DFT results

low-density a-InGaZnO₄ (ρ = 5.53 g/cm³), O atom (bonded to 3 In and 1 Zn; 3.86 Å from the defect) at an O vacancy holding one H (charge +1; as H on metal; the missing O was bonded to 4 In; nearest metals In at 2.2 Å, In at 2.3 Å, In at 2.5 Å, In at 2.5 Å and Ga at 3.5 Å) / LAK on r2SCAN geometries (remark: such values missed their lab check; a learned potential made the glass) / electric quadrupole coupling constant C_Q of the O-17 nucleus 0.83 MHz
substrate-free ZrO₂ film with a thickness of 8 cation layers, cut parallel to the (100) plane of the polar Pca21 crystal, top and bottom surfaces each with 2 adsorbed H₂O per 26 Å² cell, polar direction c / HSE06 on r2SCAN+rVV10 geometries (remark: not checked against measurements; sensitive to the arrangement of H) / absolute electrostatic potential energy difference between the vacuum regions on either side of the slab 0.00 eV / change in ionization potential relative to the bare film (from the bulk VBM, averaged over both surfaces) -1.51 eV
H₂ adsorbed on Ir(111) already carrying 15.5 Zn adatoms per square nanometre, 1.03 nm² of surface per periodic cell / rev-vdW-DF2 (remark: this method missed its lab check on clean surfaces) / ΔE_ads (negative for stable adsorption) -0.03 eV / adsorption energy difference from the bare surface (positive if weaker) 0.01 eV
surface reaction RuOF₄(ads) + Si(ads) → RuOF₃(ads) + SiF(ads) on Ru(0001) / RPBE//rev-vdW-DF2 (remark: this method puts whole depositions too far uphill) / reaction energy with each species adsorbed separately -2.03 eV
B + Y system (two neutral atoms in free space), lowest state identified, atoms colliding head-on, vs. initial relative kinetic energy / scalar-relativistic PBE0 (remark: not checked against measurements) / distance of closest approach r_0 at E = 1000 eV 0.374 Å / distance of closest approach r_0 at E = 3000 eV 0.2273 Å
gas-phase dissociative electron attachment e⁻ + Cu(OH)(Me-amd) → Cu(OH) + Me-amd⁻, Me-amd: N,N'-dimethylacetamidinato / r2SCAN-D4//ωB97X-D3(BJ) (remark: not checked against measurements) / thermodynamic threshold (T = 0 K) 1.39 eV
α-cristobalite SiO₂(101) slab with single (Q3) silanols at a coverage of 4.9 nm⁻², C atom (in a molecule with no bond to the surface; bonded to 3 H and C; one of 4 alike) of intact adsorbed SiH3(NiPr2), adsorbate coverage of 0.61 per nm² / r2SCAN ΔSCF on r2SCAN+rVV10 geometries (remark: not checked against measurements) / C 1s binding energy minus that of C bonded to 3 H and C in gaseous SiH₃(NiPr₂) 0.07 eV / initial-state C 1s binding energy shift with respect to C bound to 3 H and another C in gaseous SiH₃(NiPr₂) 0.72 eV / C 1s final-state shift vs. C with 3 H and one C as nearest neighbors in SiH₃(NiPr₂) vapor -0.65 eV
wurtzite Al0.75Sc0.25N with Y on 4.17% of the cation sites, stress-free, one quasi-random Al34Sc12Y2N48 cell / DFT-PBEsol (remark: the same calculation in HSE06 missed its lab check) / theoretical E_gap (counting any defect levels) 3.32 eV
C [Fd3̄m, no. 227], beryllium substitutional (Be_C), total magnetic moment 2 μB for q = 0 and 1 μB for q = -1 / DFT-HSE06 (remark: the spin is unsure) / total mass-weighted distortion ΔQ (0/-1) 0.43 amu^½ Å / ΔR_max between charge states 0 and -1 0.09 Å
reaction W((CH3)3CN)2(N(CH3)2)* → W((CH3)3CN)(N(CH3)2)* + (CH3)3CN* on W(110) / RPBE//rev-vdW-DF2 / transition-state energy relative to the adsorbed reactant 1.58 eV
In–Sb bond cleavage in In(OH)₂(H₂O)-SbH₂ (a cluster model of InSb) by HCl in aqueous solution, microsolvated by 3 additional H2O, c(preassociated etchant) = 1 mol/L, entering ligand first adds to the metal center / ωB97M-V/C-PCM//B3LYP-D4 (remark: this method missed its lab check; includes the metal's uptake of water; the metal may hold too few waters) / complexation free energy at 25 °C (reactant complex minus separated reactants) -57.6 kJ/mol / ΔG_TS1 relative to the sum of the isolated reactants (In–Cl bond making, T = 25 °C) -58.0 kJ/mol / free-energy difference at 25 °C (first intermediate, with the bond intact and a non-water entering group attached to the metal, minus separated reactants) -94.9 kJ/mol / free energy of the second transition state (3 hydrogen transfers) with respect to the isolated reactants at 25 °C 57.8 kJ/mol / second-intermediate free energy referenced to the free reactants (bond not yet broken, entering group other than water bonded to the metal, 25 °C) -2.8 kJ/mol / ΔG_PC relative to isolated reactants (T = 25 °C) -16.4 kJ/mol
NH₂/H-terminated Si(100)-(2×1) (one of each per dimer, all NH₂ on the same side of the dimer row), band of the rock of NH2 bonded to Si (mixed with the rock of CH3 bonded to Si; 2 modes per cell) at the reacting site after the step N-H* + SiMe3(NMe2) → N-SiMe3* + HNMe2, cell covering 1.2 square nanometres / rev-vdW-DF2 (remark: not checked against measurements; the product may have lower forms) / absolute IR intensity A per cell (E-field perpendicular to the surface) 5.1 km/mol
isolated osmium adatom at an A step on Os(0001) / transition-state theory on PBEsol with r2SCAN+rVV10's prefactor (remark: the same calculation in r2SCAN+rVV10 missed its lab check on barriers) / edge-diffusion jump rate per path along the base of the step at 25 °C 3.3e-19 s⁻¹ / edge-diffusion jump rate per path along the base of the step at 100 °C 6.3e-13 s⁻¹ / edge-diffusion jump rate per path along the base of the step at 250 °C 9.2e-06 s⁻¹ / edge-diffusion jump rate per path along the base of the step at 400 °C 0.086 s⁻¹
one Rh atom on suspended graphene with a V2 defect whose 4 dangling-bond atoms are exchanged alternately for N and O / HSE06+rVV10 on r2SCAN+rVV10 geometries (remark: not checked against measurements; a trap on the path costs more to leave; leaving the opening costs more) / trans-sheet penetration energy barrier measured from the as-landed position 0.07 eV
the gas-phase oxidative addition Ru(dmbd)(CO)2 + CH3OH → RuH(CH3O)(dmbd)(CO)2, dmbd: 2,3-dimethylbutadiene / ωB97X-D3(BJ) / molar activation entropy from infinitely separated reactants along the singlet reaction path at 1 bar and 298 K -179.7 J/(mol K) / ZPVE term in the enthalpy barrier for the singlet channel with respect to infinitely separated reactants -6.7 kJ/mol
reaction MoO₂F₂(g) + SiH₄(g) → MoO₂(SiH₃)F(g) + HF(g) / ωB97X-D3(BJ) / reacting Mo-F bond length in reactant 1 1.84 Å / Mo–F Mayer bond order in the first reactant (reacting bond) 0.82 / net charge on the Mo atom in reactant 1 by Hirshfeld partitioning 1.10 e / d(H–Si) of the reacting bond in the second reactant 1.48 Å / Mayer bond order (MBO) of the reactive H–Si bond in the second reactant 0.96